DFT results

We ran PET-OMAD-S (machine-learned potential) on a neutral Se-site vacancy (next to 1 Ti and 2 Zr) in a sheet of Se₆Ti₂Zr (relative to the pure elements, supercell of 27 atoms) and found that its defect formation enthalpy ΔHf is 2.3 eV.
When a neutral Zn-site vacancy (site 2 of 2) in MoO₄Zn [#12] (relative to the pure elements, supercell of 24 atoms) is calculated with MS-B86bl (remark: doubtful: it includes the strain energy of another functional's geometry), the defect formation enthalpy ΔHf is 4.7 eV.
When a neutral Se-on-Sn antisite (site 3 of 3) in S₂Se₆Sn₃Ta [#156] (relative to the pure elements, supercell of 48 atoms) is calculated with LDA (remark: doubtful: it includes the strain energy of another functional's geometry), the defect formation enthalpy ΔHf is 1.7 eV.
We ran HSE on a neutral Cd-site vacancy (site 4 of 4) in Cd₂MgS₂Se [#8] (relative to the pure elements, supercell of 36 atoms) and found that its defect formation enthalpy ΔHf is 3.9 eV.
When a neutral Al-site vacancy (12-fold site) in Al₅RhTi [#123] (relative to the pure elements, supercell of 28 atoms) is calculated with mBEEF (remark: doubtful: it includes the strain energy of another functional's geometry), the defect formation enthalpy ΔHf is 1.7 eV.
When a neutral Pd-site vacancy (site 5 of 5) in CuPd₁₂Sb₃ [#123] (relative to the pure elements, supercell of 32 atoms) is calculated with GGA-PBEsol, the defect formation enthalpy ΔHf is 0.9 eV.
We ran r²SCAN on a neutral Al-site vacancy (site 2 of 3) in Al₆GaN₈Y [#111] (relative to the pure elements, supercell of 32 atoms) and found that its defect formation enthalpy ΔHf is 8.4 eV.
We ran HSE on a neutral In-on-Sr antisite (next to 4 Au and 12 In) in Sr2AuIn7 [P4mm] (30-atom cell, from the pure elements) (remark: doubtful: it includes the strain energy of another functional's geometry) and found that its defect formation enthalpy ΔHf is 2.4 eV.